Computed values

Calculations on the a-HfO<sub>2</sub>–largely disordered ZnZr interface, with 4.5 interfacial O atoms per nm² with r2SCAN with HSE06 band edges (remark: a learned potential made the glass; doubtful) yield a p-type SBH of 4.305 eV. Calculations on Ta3Ni on amorphous HfSiO4 with r2SCAN with HSE06 band edges (remark: a learned potential made the glass; doubtful) yield a p-type SBH of 4.512 eV. Calculations on the a-HfO<sub>2</sub>–crystalline Al<sub>3</sub>W interface with r2SCAN with HSE06 band edges (remark: a learned potential made the glass; doubtful) yield a p-type SBH of 4.182 eV. Calculations on the a-Al<sub>2</sub>O<sub>3</sub>–crystalline PtTa interface with r2SCAN with HSE06 band edges (remark: a learned potential made the glass; doubtful) yield a p-type SBH of 4.266 eV.